- amorphous InGaZnO₄, O atom (bonded to 2 In and 2 Zn; 2.69 Å from the defect) at an O vacancy holding two H (charge 0; as two H on metals; the missing O was bonded to 3 In and 1 Ga; nearest metals Ga at 1.7 Å, In at 2.1 Å, In at 2.3 Å, In at 2.6 Å and Zn at 3.4 Å): HSE06 on r2SCAN geometries (remark: such values missed their lab check; a learned potential made the glass) NQCC C_Q for ¹⁷O 4.19 MHz